First-principles data

compound, symmetry, theory, result
Cr4As3P, #25, r²SCAN, nearest neighbours (Cr–P) 2.47 Å; nearest neighbours (Cr–As) 2.51 Å
RbKFeBr4, #2, HSE, calculated band gap 3.61 eV
Cr5Rh6Ge, #71, r²SCAN, largest spin moment within a sphere 2.92 μB
Zr4GaAlC2, #187, r²SCAN, resistivity times mean free path along worst axis 79.1 ×10⁻¹⁶ Ω m²
C17H13F3O2S, #2, r2SCAN+rVV10, electron mass (at 24° from a) 2.2 m_e; electron mass (at 11° from [1−10]) 2.9 m_e; electron mass (at 7° from c) 7.2 m_e
LaAg2Al4, #65, r²SCAN, width of hyperbolic range 0.00 eV; mean interband ε2 from 800 to 2500 nm 46
Ba8CaMg2, #71, r²SCAN, log moment slope with log volume 0.22; hydrostatic bulk modulus 10.1 GPa
AuGaTe2, #1, HSE, calculated band gap 0.90 eV
BaPd2SnSb, #129, r²SCAN, reflectance (450 nm) 24 %; reflectance (550 nm) 58 %; reflectance (633 nm) 64 %; reflectance (650 nm) 63 %
Ba3Cr2O8, #9, r2SCAN+U, electron density of states mass 15 m_e; effective density of conduction states at 300 K 1.5e+21 per cm³; distance to the next conduction band of its spin 0.00 eV; distance to the conduction bottom of the other spin 0.80 eV; hole mass 9.5 m_e; hole density of states mass 4.7 m_e
La6RuRh2Pd, #146, r²SCAN, volume 29.8 Å³/atom
Ba2PtIn, #38, r²SCAN, nearest neighbours (Pt–In) 2.71 Å; nearest neighbours (Ba–Pt) 3.27 Å; nearest neighbours (Ba–In) 3.47 Å
PdPtSb, #62, r²SCAN, permittivity at 633 nm (ε1) -2.2; permittivity at 633 nm (ε2) 15
Sr2Pd3AlSi4, #115, r²SCAN, absorption of a small sphere in water (400 to 700 nm) 26 μm²/μm³; absorption of a small sphere in water (700 to 1350 nm) 5.8 μm²/μm³
Rb3Cd2MnBr9, #164, r2SCAN+U+rVV10, volume 31.8 Å³/atom
(N2H6)(H2PO4)2, #14, r2SCAN+rVV10, nearest neighbours (H–O) 1.00 Å; nearest neighbours (N–H) 1.05 Å; nearest neighbours (P–O) 1.51 Å